First-principles data

With DD-PBE0 on HSE06 geometries, we obtain for a lanthanum–hafnium defect pair (La(Al)–Hf(Al)) in α-alumina (#167) (charge +2, spin 1/2, about C1 symmetry, nucleus: Al with 6 O at 1.78 to 2.03 Å, 1.97 Å from the atom with the most spin) a quadrupole coupling eQVzz/h of ²⁷Al of 5.39 MHz and a net spin on the atom (in its Voronoi cell) of -0.008 electrons.
With DD-PBE0 on HSE06 geometries, we obtain for a zirconium–titanium defect pair (Zr(Al)–Ti(Al)) in aluminum nitride (charge +1, spin 1/2, about Cs symmetry, nucleus: Al with 4 N at 1.87 to 1.90 Å, 3.16 Å from the atom with the most spin, mean of 2 alike) a quadrupole coupling eQVzz/h of ²⁷Al of 2.16 MHz and a net spin on the atom (in its Voronoi cell) of 0.003 electrons.